First-principles data

crystal & space group & system & theory & result \\
\hline
LiTlHPO3 & C2 & C on O's site, site 4c at 0.14 0.19 0.27, in equilibrium with the phases into which the crystal would decompose & r2SCAN+rVV10 with HSE06 band edges & defect formation energy with E$_F$ halfway between the VBM and CBM 6.00 eV \\
Sc3GaTe6 & Cmc21 & interstitial H, in the growth that favours it most & r2SCAN+rVV10 with HSE06 band edges & E$_{form}$ at the VBM (q = +1) 1.21 eV; E$_{form}$ at the VBM (q = -1) 1.66 eV \\